Computed values

Crystal, Space group, Theory, Result
LaYSc2, Cmmm, DFT-r2SCAN, interband ε2 (3 eV) 10; interband ε2 (5 eV) 4.2
Sr2IrIn3, P63/mmc, DFT-r2SCAN, interband ε2 (0.5 eV) 44; interband ε2 (0.75 eV) 26; interband ε2 (1 eV) 27; interband ε2 (1.25 eV) 21; interband ε2 (1.5 eV) 19; interband ε2 (2 eV) 21
Fe3InSnS2, R-3m, DFT-r2SCAN, interband ε2 (3 eV) 12; interband ε2 (5 eV) 7.9
MnNbS4, C2/m, r²SCAN+rVV10, interband ε2 (3 eV) 6.7; interband ε2 (5 eV) 7.8
La6CO2N3, C2/m, DFT-r2SCAN, interband ε2 (3 eV) 3.0; interband ε2 (5 eV) 3.9
RuSb4, C2/c, r²SCAN+rVV10, interband ε2 (0.5 eV) 1.7; interband ε2 (0.75 eV) 5.1; interband ε2 (1 eV) 10; interband ε2 (1.25 eV) 16; interband ε2 (1.5 eV) 18; interband ε2 (2 eV) 21
Ti4Ga2CN, P-3m1, DFT-r2SCAN, interband ε2 (0.5 eV) 35; interband ε2 (0.75 eV) 37; interband ε2 (1 eV) 29; interband ε2 (1.25 eV) 24; interband ε2 (1.5 eV) 22; interband ε2 (2 eV) 22
CrMnFe, I4mm, DFT-r2SCAN, interband ε2 (0.5 eV) 23; interband ε2 (0.75 eV) 21; interband ε2 (1 eV) 26; interband ε2 (1.25 eV) 34; interband ε2 (1.5 eV) 33; interband ε2 (2 eV) 24
LaMgNi2, Pnma, DFT-r2SCAN, interband ε2 (0.5 eV) 62; interband ε2 (0.75 eV) 50; interband ε2 (1 eV) 41; interband ε2 (1.25 eV) 35; interband ε2 (1.5 eV) 27; interband ε2 (2 eV) 22
CsCl-type MnZn, -, DFT-r2SCAN, interband ε2 (3 eV) 9.1; interband ε2 (5 eV) 14
NiPtGa6, C2/m, DFT-r2SCAN, interband ε2 (3 eV) 12; interband ε2 (5 eV) 6.1
Sr2Cu2AsP, P-6m2, DFT-r2SCAN, interband ε2 (0.5 eV) 0.02; interband ε2 (0.75 eV) 0.09; interband ε2 (1 eV) 0.21; interband ε2 (1.25 eV) 0.35; interband ε2 (1.5 eV) 1.1; interband ε2 (2 eV) 9.4
Sr3Rh4As4, I-43m, DFT-r2SCAN, interband ε2 (0.5 eV) 48; interband ε2 (0.75 eV) 24; interband ε2 (1 eV) 21; interband ε2 (1.25 eV) 18; interband ε2 (1.5 eV) 22; interband ε2 (2 eV) 14
Ba2Se, P-3m1, r²SCAN+rVV10, interband ε2 (0.5 eV) 25; interband ε2 (0.75 eV) 7.9; interband ε2 (1 eV) 5.4; interband ε2 (1.25 eV) 5.9; interband ε2 (1.5 eV) 3.7; interband ε2 (2 eV) 1.8
BaLaPt8B2, P6/mmm, DFT-r2SCAN, interband ε2 (3 eV) 16; interband ε2 (5 eV) 7.0
InAlSn, F-43m, DFT-r2SCAN, interband ε2 (3 eV) 14; interband ε2 (5 eV) 2.9